Formula	Space group	System	Theory	Remark	Result
Ir2Zn2B	P4/mbm	neutral Ir vacancy, 40-atom cell, from the pure elements	r²SCAN+SOC	-	formation energy E$_{f}$ 1.52 eV
rhombohedral BaO$_{2}$F	R3m	point defect Va$_{O}^{×}$ (5-fold site), supercell size: 32 atoms	HSE	doubtful: the cells may be in different spin or electronic states, so their differences needn't come from the stated change	electronic density of states near the Fermi level (within about 0.4 eV) 0.462 states/eV per atom
monoclinic Nb$_{5}$W$_{2}$Mo$_{5}$	C2/m	point defect Va$_{Mo}^{×}$ (next to 2 Mo and 6 Nb), supercell size: 36 atoms	r²SCAN	-	electronic density of states near the Fermi level (within about 0.4 eV) 0.659 states/eV per atom
1T-PtSe2	P-3m1	Ru substituting for Pt, 1 in 9	HSE	doubtful: it includes the strain energy of another functional's geometry	substitution energy E$_{sub}$ 0.77 eV
BeZnS2	Cm	-	GGA-PBEsol	-	cell volume per atom 16.5 Å³ per atom
monoclinic lanthanum yttrium sulfide (LaYS$_{3}$)	P2$_{1}$/m	(110)-oriented surface, 10.6 Å thin film	HISS	-	calculated bandgap 2.75 eV
orthorhombic NbFeGe	Pnma	(001)-oriented surface, 10.5 Å thin film	PBEsol+DMFT	-	calculated bandgap 0.00 eV
RbLi2YCl6 (rubidium lithium yttrium chloride)	R-3	-	GGA-PBEsol	-	lowest optical-branch frequency at the BZ center (negative for an imaginary mode) 47.64 cm-1
Mg4Au3As	R-3m	Cd substituting for Au (14-fold site), 1 in 12	r²SCAN	-	lattice constant a 4.635 Å; mean dopant–neighbour distance over the 14 closest atoms 3.094 Å; atomic volume change ΔΩ/Ω$_{0}$ 1.548 %
tetragonal Ni$_{2}$TlSe$_{2}$	I4/mmm	(101)-oriented surface, 11.0 Å thin film	GGA-PBEsol	-	vacuum work function 4.86 eV
Ti2CoAl2	I4mm	-	vdW-DF3-opt1	-	electronic density of states near the Fermi level (within about 0.4 eV) 0.825 states/eV per atom
rhombohedral Hf$_{2}$GaN	R$\bar{3}$m	-	PET-MAD-S 1.6 (machine-learned potential)	-	bulk modulus K 145 GPa
hexagonal TaNb$_{2}$VN$_{4}$	P$\bar{6}$m2	(11$\bar{2}$0)-oriented surface, 4.3 Å thin film	PBEsol+DMFT	-	maximum dynamically screened moment of a d shell in the paramagnetic state 0.405 Bohr magnetons; largest instantaneous d-shell magnetic moment 1.794 Bohr magnetons; quasiparticle mass renormalisation 1.194
tetragonal WSi$_{2}$C$_{3}$	I$\bar{4}$m2	(100)-oriented surface, 7.8 Å thin film	GGA-PBEsol	-	calculated bandgap 0.00 eV
monoclinic Ba$_{6}$NO$_{3}$F$_{2}$	C2/m	(010)-oriented surface, 11.7 Å thin film	vdW-DF3-opt2	-	electronic density of states near the Fermi level (within about 0.2 eV) 0.328 states/eV per atom
monoclinic Hf$_{2}$Co$_{4}$Ga$_{3}$	C2/m	-	PET-OMat-S (machine-learned potential)	-	enthalpy of formation -0.41 eV atom⁻¹